Computed values

- TiNbO₇P (P2₁): r2SCAN meta-GGA atomic volume 11 Å³ per atom
- In₄Y₂O₉ (P6₃cm): r2SCAN meta-GGA calculated bandgap 2.2 eV
- Bi12SiO20 (I23), interstitial Cl: the study of a defect (r2SCAN, against HSE06's band edges) ΔHf of the defect at EF = E_VBM + Eg/2 in its most favorable growth limit 2.58 eV, chlorine interstitial defect formation energy relative to the pure element, with the Fermi level at midgap 0.93 eV
- Co₆GeSi (R3̄m): r2SCAN meta-GGA formation energy from the elements -0.1 eV atom⁻¹
- SiBAsO6 (C2): r2SCAN+rVV10 atomic volume 12 Å³ per atom
- Al₂CaC₂ (P3̄m1): HSE06 hybrid DFT calculated bandgap 1.6 eV
- CsTi9N12 (C2/m): r2SCAN meta-GGA formation energy from the elements -1.6 eV atom⁻¹
- half-Heusler RhHfAs: r2SCAN meta-GGA net spin moment 0.0 μB per atom
- Co₄LaK₂Ge₄ (I4/mmm): r2SCAN+rVV10 mass per unit volume 5.63 g/cm^3, E_coh 4.09 eV atom⁻¹, N(EF) 0.385 per eV per atom
- RuSr₂H₆ (Fm3̄m): r2SCAN meta-GGA calculated bandgap 2.6 eV
- Sc3WRu4 (R-3m): r2SCAN meta-GGA mass per unit volume 9.47 g/cm^3, formation energy ΔEcp relative to the most competing phases -22 meV atom⁻¹, E_coh 6.20 eV atom⁻¹, N(EF) 0.28 per eV per atom
- Pb₆Hf₁₅C₁₀ (C2/m): r2SCAN meta-GGA mass per unit volume 12.92 g/cm^3, formation energy ΔEcp relative to the most competing phases 14 meV atom⁻¹, E_coh 6.91 eV atom⁻¹, N(EF) 0.28 per eV per atom
- PdO₂ (C2/m): r2SCAN+rVV10 formation energy from the elements -0.5 eV atom⁻¹
- Ga₃BO₆ (Pnma): r2SCANh atomic volume 9 Å³ per atom
- KNa3B3C21 (Cm): r2SCAN meta-GGA formation energy from the elements -0.1 eV atom⁻¹
- Al₂GaCoO₆ (Pc), (010) surface, spin-unpolarized: r2SCAN meta-GGA E_surf 2.0 J/m²
- stannite ZnCu₂SiTe₄ (I4̄2m): r2SCAN, under hydrostatic pressure bulk modulus B under hydrostatic conditions 57 GPa
- K2Sn(AsO4)2 (P-3): r2SCAN meta-GGA net spin moment 0.0 μB per atom
- Ni₃B (Pnma): r2SCAN meta-GGA modulus of elasticity in shear 90 GPa, elastic modulus (E) 241 GPa
- NiCuAsO₄ (P1̄): r2SCAN+U calculated bandgap 1.4 eV
- Ti₁₃Ca₁₄H₂O₃₉ (Pm): r2SCAN meta-GGA mass per unit volume 3.82 g/cm^3, formation energy ΔEcp relative to the most competing phases 29 meV atom⁻¹, E_coh 6.32 eV atom⁻¹
- beta-InSe (P63/mmc), interstitial H: the study of a defect (r2SCAN+rVV10, against HSE06's band edges) ΔHf of the defect at EF = E_VBM + Eg/2 in its most favorable growth limit 1.77 eV
- GaFe₆ (R3̄m), (101̄4) surface: r2SCAN meta-GGA work function 4.1 eV
- VOs₂Ge (Fm3̄m), (110) surface: r2SCAN+rVV10 E_surf 2.4 J/m²